Simulation summary

[DFT-PBE] ordered ZrSi0.5Ge0.5 (Pmmm, No. 47): DOS(EF) = 0.421 states/eV per atom
[RPBE] VFe2 (P-3m1): DOS(EF) = 1.204 states/eV per atom, mean Fermi velocity ⟨vF⟩ = 2.929 10⁵ m/s, spin polarization P close to the Fermi level = 1.95 %, maximum local spin moment = 1.200 μ_B
[PW91] Al (Fm-3m): DOS(EF) = 0.410 states/eV per atom, mean Fermi velocity ⟨vF⟩ = 14.36 10⁵ m/s
[RPBE] ordered NiGe0.5Si0.5 (Pmc21, No. 26), [100] axis strained uniaxially by -3.6%: DOS(EF) = 0.314 states/eV per atom
[DFT-r2SCAN] Mn4Co4CN (P4/mmm, No. 123): DOS(EF) = 0.342 states/eV per atom, spin polarization P close to the Fermi level = -24.93 %, maximum local spin moment = 3.050 μ_B
[r2SCAN+rVV10] Al3NSb2 (P3m1, No. 156), -2.4% (0001) biaxial strain (remark: doubtful): DOS(EF) = 0.263 states/eV per atom
[DFT-r2SCAN] CoNi3Sn4 (R3, No. 146): DOS(EF) = 0.466 states/eV per atom
[LDA (VWN)] body-centered cubic elemental tantalum: DOS(EF) = 1.297 states/eV per atom, mean Fermi velocity ⟨vF⟩ = 6.400 10⁵ m/s
[DFT (LDA)] PbSiGe2 (P3m1, No. 156), +0.75% (0001) biaxial strain: DOS(EF) = 0.248 states/eV per atom
[DFT (LDA)] rock-salt carborundum: DOS(EF) = 0.169 states/eV per atom, mean Fermi velocity ⟨vF⟩ = 4.728 10⁵ m/s
[optB88-vdW] Mo3Ag (Pm-3n): DOS(EF) = 0.646 states/eV per atom
[DFT-PBEsol] ZrVC2 (P4/mmm, No. 123), -1.5% (001) biaxial strain: DOS(EF) = 0.472 states/eV per atom, mean Fermi velocity ⟨vF⟩ = 4.016 10⁵ m/s, E_strain = 9.912 meV per atom, mean biaxial stress (tension positive) = -9.850 GPa